First-principles data

Ta2AlC (P63/mmc), palladium diffusion via vacancies, on the Al sublattice, in a pair with one Al vacancy
functional: DFT (r2SCAN)
Pd magnetic moment in the lowest-energy configuration: 0 μ_B
relaxation volume Ω_rel of the lowest-energy state: 1.7 Å³
shortest Pd–Ta interatomic distance in the most stable configuration: 2.87 angstrom
shortest Pd–Al interatomic distance in the most stable configuration: 2.95 angstrom